{"formula": "tetragonal Sc4ZrN5", "sg": "I4/mmm", "case": "(110) surface", "xc": "r²SCAN", "remark": "on (110), next to N and Zr", "H2 dissociation barrier relative to the adsorbed molecule at the r2SCAN level [eV]": 0.53, "kinetic barrier to dissociative adsorption of H2 gas with the r2SCAN meta-GGA [eV]": 0.398, "E_ads(dissociated H2, adjacent fragments, r2SCAN) [eV]": 0.01, "ETS(H2 dissociation, r²SCAN) [eV]": 0.40}